{"formula": "amorphous phase of InGaZnO4 (3 K/ps quench)", "case": "O atom (bonded to 2 In and 2 Zn; 3.53 Å from the defect) at an O vacancy holding one H (charge +1; as H on metal; the missing O was bonded to 3 In; nearest metals In at 1.9 Å, In at 2.2 Å, In at 2.3 Å, Ga at 2.9 Å and Ga at 3.5 Å)", "xc": "LAK on r2SCAN geometries", "remark": "such values missed their lab check; a learned potential made the glass; the sign means little, as η is near 1", "¹⁷O quadrupolar coupling constant C_Q [MHz]": 1.05}